Calculated properties

triclinic Pb7SSe2Te4 in No. 1, Bi(Te) (site 4 of 4), 1 in 8 by PBEsol => a 4.415 Å, lattice parameter b 9.897 Å, unit-cell parameter c 10.85 Å, mean distance between the dopant and its 6 nearest neighbours 3.172 Å, change in average atomic volume -0.357 %
tetragonal TaIr4Al5 in No. 123, In(Al) (site 2 of 3), 1 in 20 by r²SCAN => a 2.963 Å, unit-cell parameter c 16.17 Å, mean distance between the dopant and its 13 nearest neighbours 2.886 Å, change in average atomic volume 1.186 %
hexagonal YAlCO in No. 186 by r²SCAN => a 3.441 Å, unit-cell parameter c 10.45 Å
infinite-layer SrCuO2, Fe(Cu), 1 in 8 by r²SCAN => a 3.916 Å, unit-cell parameter c 3.447 Å, mean distance between the dopant and its 4 nearest neighbours 1.887 Å, change in average atomic volume 0.440 %
In4As3Sb in P-4m2, Sn substituting for As (site 2 of 2), 1 in 12 by r²SCAN => a 4.438 Å, unit-cell parameter c 12.45 Å, mean distance between the dopant and its 4 nearest neighbours 2.780 Å, change in average atomic volume 1.399 %
cubic zinc peroxide in No. 205, Re(Zn), 1 in 8 by PBEsol => a 4.919 Å, mean distance between the dopant and its 6 nearest neighbours 1.879 Å, change in average atomic volume 3.011 %
trigonal ordered Hg0.25Zn0.75Se in No. 156, Li(Hg), 1 in 4 by r²SCAN => a 4.033 Å, unit-cell parameter c 13.52 Å, mean distance between the dopant and its 4 nearest neighbours 2.474 Å, change in average atomic volume -2.137 %
cubic VCr2Mn in No. 216 by r²SCAN (remark: doubtful) => a 5.944 Å, density 6.637 g/cm^3, mean nearest-neighbour (NN) spacing 2.574 Å, minimum distance between any two atoms 2.574 Å
Hf3S4Se2, Y substituting for Hf in a sheet, 1 in 12 by r²SCAN => a 6.412 Å, thickness excluding van der Waals radii 3.088 Å, mean distance between the dopant and its 6 nearest neighbours 2.740 Å, relative change in area per atom 0.725 %
hexagonal Ti3N in No. 182 by r²SCAN => a 5.136 Å, unit-cell parameter c 4.825 Å
CaRh2GaSi in I4mm, In substituting for Ga, 1 in 5 by r²SCAN => a 4.171 Å, unit-cell parameter c 10.18 Å, mean distance between the dopant and its 5 nearest neighbours 2.630 Å, change in average atomic volume 1.937 %
trigonal PtPd2Te6 in No. 164, S(Te) (site 2 of 3), 1 in 24 by r²SCAN => a 4.050 Å, unit-cell parameter c 15.78 Å, mean distance between the dopant and its 3 nearest neighbours 2.514 Å, change in average atomic volume -1.192 %
cubic Ti3Sn in No. 223, In(Sn), 1 in 8 by r²SCAN => a 5.229 Å, mean distance between the dopant and its 12 nearest neighbours 2.935 Å, change in average atomic volume 0.080 %
tetragonal LaYMn4Si4 in No. 123, Re(Mn), 1 in 12 by r²SCAN => a 3.956 Å, unit-cell parameter c 10.74 Å, mean distance between the dopant and its 4 nearest neighbours 2.417 Å, change in average atomic volume 1.032 %
hexagonal Ni2Si3 in No. 194 by r²SCAN => a 3.656 Å, unit-cell parameter c 11.07 Å
monoclinic ordered Ge0.6875Si0.3125 in No. 8, P(Ge) (site 8 of 11), 1 in 33 by r²SCAN => a 6.837 Å, lattice parameter b 3.959 Å, unit-cell parameter c 25.80 Å, mean distance between the dopant and its 4 nearest neighbours 2.371 Å, change in average atomic volume -0.459 %